Computed values

[r2SCAN+rVV10] monoclinic MnAuTe4 (P2/m): site moments (Mn) = 4.08 μB
[r2SCAN] Fe2Co (Cmmm): reflectance (450 nm) = 52 %, reflectance (550 nm) = 54 %, reflectance (633 nm) = 56 %, reflectance (650 nm) = 57 %
[r2SCAN] orthorhombic Sr2CaWO6 (Pmmn): electrons per atom (filled shells, W 5d) = 3.0, band centre from the valence band top (filled shells, W 5d) = -4.19 eV, electrons per atom (filled shells, O 2p) = 5.1, band centre from the valence band top (filled shells, O 2p) = -2.01 eV
[r2SCAN+U shifted to the HSE06 gap] monoclinic CuMn5(PO4)4 (P2_1): calculated onset above band gap = 0.18 eV, onset of direct absorption at 10 per μm = 6.92 eV, direct absorption at 589 nm = 0.00 per μm, efficiency of an ideal solar cell 0.5 μm thick by direct absorption = 15.5 %
[r2SCAN] rhombohedral BaPtZn2 (R-3m): nearest neighbours (Pt–Zn) = 2.58 Å, nearest neighbours (Ba–Zn) = 3.30 Å
[GW (G₀W₀@r2SCAN)] kyawthuite (bismuth antimonate): calculated band gap = 4.64 eV
[r2SCAN+rVV10] orthorhombic K2CoTiS4 (Fddd): hole mass (along a) = 1.9 m_e, hole mass (along b) = 8.8 m_e, hole mass (along c) = 16 m_e
[r2SCAN+U shifted to the HSE06 gap] tetragonal FeGeMoO6 (P4_2nm): calculated onset above band gap = 0.19 eV, onset of direct absorption at 10 per μm = 2.81 eV, direct absorption at 589 nm = 0.00 per μm, efficiency of an ideal solar cell 0.5 μm thick by direct absorption = 13.5 %
[r2SCAN shifted to the HSE06 gap] monoclinic CuMg4O5 (C2/m): refractive index at 589 nm (at 37° from c) = 1.72, refractive index at 589 nm (at 30° from a) = 1.83, refractive index at 589 nm (along b) = 2.15
[r2SCAN] tetragonal Sr2Ni3AgSb4 (P-4m2): colour CIELAB (L*) = 63, colour CIELAB (a*) = 12, colour CIELAB (b*) = -6, colour CIELAB (C*) = 14
[r2SCAN+rVV10] triclinic C16H13FO3S (P-1): energy of formation = -0.21 eV/atom
[r2SCAN] orthorhombic PdAu5Zn6 (Immm): resistivity times mean free path along worst axis = 10.2 ×10⁻¹⁶ Ω m²